formula & symmetry & method & birefringence & refractive index \\
\hline
Hf₃AgCa₃F₂₀ & P6₃/m & HSE06, on the structure from r2SCAN, of the electrons alone, at long wavelengths & 0.194 & 1.533 \\